r²SCAN+rVV10 gives Nb on Mo's site beside C on S's site in free-standing monolayer 2H-MoS2 (remark: such values missed their lab check) a trap level Et − Ev (2−/1−) of 2.27 eV, a trap depth Ec − Et (2−/1−) of -0.51 eV and a vacuum-referenced (-1/-2) charge transition level of -3.89 eV.
HSE06 predicts that S-site Sc in free-standing 2H-WS2 single layer (remark: such values missed their lab check) has a trap level Et − Ev (0/1+) of 0.53 eV, a trap depth Ec − Et (0/1+) of 1.83 eV, a vacuum-referenced (+1/0) charge transition level of -5.58 eV, a trap level Et − Ev (1−/0) of 1.75 eV, a trap depth Ec − Et (1−/0) of 0.61 eV and a vacuum-referenced (0/-1) charge transition level of -4.36 eV.
HSE06 predicts that substitutional Ir on the In site (IrIn) in ZB InP (ground-state configuration in each charge state) (remark: the spin is unsure) has a trap level Et − Ev (1−/0) of 1.03 eV, a ∂(ε(0/-1) − E_VBM)/∂P of 8 meV/GPa and a pressure dependence of the (0/-1) level depth below EC, d(EC − ET)/dP of 81 meV/GPa.
HSE06 predicts that substitutional F on the O site (FO) in bixbyite La2O3 (remark: r2SCAN misplaces the host's 4f levels; a less sure level; may be too shallow; the host's gap may be too narrow; this method missed its lab check) has a trap level Et − Ev (0/1+) of 4.42 eV and a trap depth Ec − Et (0/1+) of 0.53 eV.
HSE06 predicts that As in an interstitial position (As_{i}) in galena (PbS) (space group Fm-3m, no. 225) (remark: a lower state may be missing; the guest may have taken a host atom's site; spin-orbit coupling matters here, and is left out; this method missed its lab check) has a trap level Et − Ev (1+/3+) of 0.36 eV and a trap depth Ec − Et (1+/3+) of 0.45 eV.
HSE06 gives the P-F pair (P_{N}–F_{i}) in hexagonal GaN (M_tot = 1 μ_B at q = +2, M_tot = 0 μ_B at q = +1, metastable state at q = +1) (remark: it has rearranged away from the named sites; one charge is never the lowest (negative U)) a trap level Et − Ev (1+/2+) of 1.60 eV and a trap depth Ec − Et (1+/2+) of 1.61 eV.
HSE06 + a hydrogenic model with r²SCAN's band mass predicts that K in an interstitial position (K_{i}) in zinc-blende CdTe (remark: a lower state may be missing; spin-orbit coupling matters here, and is left out; this method missed its lab check) has a trap level Et − Ev (0/1+) of 1.56 eV and a trap depth Ec − Et (0/1+) of 0.01 eV.
rev-vdW-DF2 predicts that Co_Zr defect in a free-standing 1T-ZrS2 monolayer (remark: such values missed their lab check) has a trap level Et − Ev (1−/0) of 0.25 eV, a trap depth Ec − Et (1−/0) of 0.89 eV, a vacuum-referenced (0/-1) charge transition level of -6.35 eV, a trap level Et − Ev (2−/1−) of 1.96 eV, a trap depth Ec − Et (2−/1−) of -0.82 eV and a vacuum-referenced (-1/-2) charge transition level of -4.64 eV.
PBEsol on r²SCAN geometries predicts that interstitially incorporated Ir in amorphous Si4O5N2 (averaged over cells with only the lowest-energy site of each counted) (remark: not checked against measurements; a learned potential made the glass; an electronic state is unsure) has a trap level Et − Ev (1+/2+) of 0.16 eV and a trap level Et − Ev (0/1+) of 0.79 eV.
HISS predicts that Ga on Mg's site in MgO (space group Fm-3m) (net spin 1 μB at charge 0 and 0 μB at charge -1) (remark: one charge is never the lowest (negative U); this method missed its lab check) has a trap level Et − Ev (1−/0) of 6.19 eV and a trap depth Ec − Et (1−/0) of 1.62 eV.
rev-vdW-DF2 gives a vacancy of Pt beside an adatom of H in free-standing monolayer 1T-PtSe2 (remark: the same atoms are lower as another defect; such values missed their lab check) a trap level Et − Ev (0/1+) of 0.54 eV, a trap depth Ec − Et (0/1+) of 0.76 eV and a vacuum-referenced (+1/0) charge transition level of -5.32 eV.
r²SCAN with HSE06 band edges predicts that Ta in an interstitial position (Ta_{i}) in ordered AlSb0.125As0.875 (space group F-43m, no. 216) (alloy with an ordered atomic arrangement) (remark: a lower state may be missing; spin-orbit coupling matters here, and is left out; less sure for a partly filled d or f shell) has a trap level Et − Ev (1+/2+) of 0.90 eV, a trap depth Ec − Et (1+/2+) of 0.76 eV, a trap level Et − Ev (0/1+) of 1.37 eV and a trap depth Ec − Et (0/1+) of 0.28 eV.
r2SCAN predicts that self-trapped holes (a peroxide at charge +2) in amorphous In-Ga-Zn oxide (In:Ga:Zn = 2:1:2) (averaged over VBM sites) (remark: a learned potential made the glass; not checked against measurements, and a related check on crystals missed) has a trap level Et − Ev (0/2+) of -0.07 eV.
HSE06 predicts that substitutional La on the Zr site (LaZr) in ordered Hf0.5Zr0.5O2 (space group Pc, no. 7) (total magnetic moment 2 μB for q = +1 and 1 μB for q = 0) (remark: the same atoms are lower as another defect; the host itself traps this carrier about as well) has a trap level Et − Ev (0/1+) of 0.54 eV and a trap depth Ec − Et (0/1+) of 5.08 eV.
DD-RSH-CAM predicts that substitutional Nb on the Ta site (NbTa) in ferroelectric LiTaO3 (remark: less sure for a partly filled d or f shell) has a trap level Et − Ev (1−/0) of 5.51 eV, a trap depth Ec − Et (1−/0) of 1.03 eV, a trap level Et − Ev (2−/1−) of 6.01 eV and a trap depth Ec − Et (2−/1−) of 0.53 eV.
r2SCAN predicts that amorphous SiBCN with 8% H and one added Ru atom (averaged over cells with only the lowest-energy site of each counted) (remark: not checked against measurements; the glass is a bond-switching model; the guest binds to a flaw of the glass in some cells; charge or spin leaves the guest in some cells) has a trap level Et − Ev (1+/2+) of 0.61 eV and a trap level Et − Ev (0/1+) of 0.80 eV.